ordered ZnSe₀.₂₅S₀.₇₅ (P4̄3m, No. 215), neutral Se-on-S antisite defect (Se_S), pure-element reservoirs, 32-atom supercell | DFT (PBEsol) | formation energy 0.35 eV
ordered Na₀.₅Li₀.₅NbO₃ (R3, No. 146), neutral missing Na atom (v_Na), pure-element reservoirs, 40-atom supercell | DFT (PBEsol) (remark: doubtful: it includes the strain energy of another functional's geometry) | formation energy 4.76 eV
MgZn₂O₃ (P2₁, No. 4), neutral missing O atom (v_O) (site 3 of 3), pure-element reservoirs, 24-atom supercell | DFT (PBEsol) | formation energy 3.94 eV
half-Heusler YPtBi, neutral Bi self-interstitial (Biᵢ), pure-element reservoirs, 24-atom supercell | r2SCAN+rVV10 (remark: doubtful) | formation energy 4.28 eV
YScSi₂O₇ (C2, No. 5), neutral missing O atom (v_O) (site 2 of 4), pure-element reservoirs, 33-atom supercell | SevenNet-0 (machine-learned potential) | formation energy 6.57 eV
MnB₂ (P6/mmm, No. 191), neutral O interstitial (Oᵢ), Mn-rich case, periodic cell with 24 atoms | SCAN (remark: doubtful: it includes the strain energy of another functional's geometry) | formation energy 4.45 eV
ordered Ba₀.₅Ca₀.₅TiO₃ (P4mm, No. 99), neutral missing O atom (v_O) (site 3 of 4), pure-element reservoirs, 30-atom supercell | DFT (PBE) | formation energy 5.30 eV
ordered Cd₀.₈Zn₀.₂Te (Cm, No. 8), neutral missing Cd atom (v_Cd) (site 4 of 4), pure-element reservoirs, 30-atom supercell | DFT (PBEsol) | formation energy 2.32 eV
SnSi3 (R3), neutral Sn vacancy (site 3 of 3), 24-atom cell, Si-rich | DFT (PBE) | formation energy 2.89 eV
ordered Cd₀.₅Hg₀.₅S₀.₅Se₀.₅ (R3m, No. 160), neutral Cd-on-Hg antisite defect (Cd_Hg), pure-element reservoirs, 28-atom supercell | DFT (PBE) | formation energy -0.95 eV
ε-Ti2N (P42/mnm), neutral N interstitial, 24-atom cell, Ti-rich | DFT (PBEsol) (remark: doubtful: it includes the strain energy of another functional's geometry) | formation energy 2.58 eV
MgGeNSb (P3m1), neutral Ge vacancy, 36-atom cell, from the pure elements | DFT (LDA) (remark: doubtful: it includes the strain energy of another functional's geometry) | formation energy 1.80 eV
Pt2Si (I4/mmm), neutral Pt-on-Si antisite, 24-atom cell, Pt-rich | DFT (PBEsol) | formation energy 1.61 eV
TiVO₄ (Cmmm, No. 65), neutral missing Ti atom (Va_Ti), pure-element reservoirs, 24-atom supercell | AM05 (remark: doubtful: it includes the strain energy of another functional's geometry) | formation energy 7.71 eV
CuAlTi2O6 (R3), neutral Cu vacancy, 40-atom cell, from the pure elements | DFT (PBEsol) | formation energy -0.26 eV
SnBiSbTe₄ (R3m, No. 160), neutral missing Sb atom (v_Sb), pure-element reservoirs, 28-atom supercell | PET-OMat-S (machine-learned potential) (remark: doubtful: it includes the strain energy of another functional's geometry) | formation energy 1.00 eV
HfPtSi (F4̄3m, No. 216), neutral missing Si atom (v_Si), pure-element reservoirs, 24-atom supercell | PET-OMAD-S+D3(BJ) (machine-learned potential) | formation energy 4.37 eV
PdSeS (P2₁/c, No. 14), neutral S-on-Se antisite defect (S_Se), pure-element reservoirs, 24-atom supercell | r2SCAN+rVV10 (remark: doubtful: it includes the strain energy of another functional's geometry) | formation energy -0.17 eV
ordered BaHf₀.₅Zr₀.₅O₃ (Fm3̄m, No. 225), neutral missing Hf atom (v_Hf), pure-element reservoirs, 40-atom supercell | DFT (PBE) | formation energy 16.78 eV
Mg3CdZn2O6 (P3m1), neutral Mg vacancy (site 2 of 3), 36-atom cell, from the pure elements | DFT (PBE) | formation energy 8.34 eV
ZnSiN₂ (R3m, No. 160), neutral H interstitial (Hᵢ), pure-element reservoirs, 28-atom supercell | r2SCAN+D3(BJ) (remark: doubtful: it includes the strain energy of another functional's geometry) | formation energy 1.80 eV
Ga2Al3As3Sb2 (P1), neutral Al-on-Sb antisite (next to 3 Al and 1 Ga), 30-atom cell, from the pure elements | SevenNet-l3i5 (machine-learned potential) | formation energy 1.55 eV
ordered AlP₀.₅As₀.₅ (P3m1, No. 156), neutral missing As atom (v_As) (site 2 of 2), pure-element reservoirs, 32-atom supercell | SevenNet-l3i5 (machine-learned potential) | formation energy 3.49 eV
Al3P2As (P3m1), neutral Cu interstitial, 24-atom cell, from the pure elements | DFT (PBEsol) | formation energy 1.52 eV